Simulation summary

planar-constrained hexagonal h-AlN with 16.7% of the cations replaced by Lu, +1% biaxial strain relative to the wurtzite phase's (0001) plane, one Al₄₀Lu₈N₄₈ SQS cell
functional: r2SCAN+rVV10
effective coordination of Al atoms: 3.6
mean bond length around Al: 1.861 Å
effective coordination of Lu atoms: 4.6
mean bond length around Lu: 2.125 Å
effective coordination of N atoms: 3.5
mean bond length around N: 1.883 Å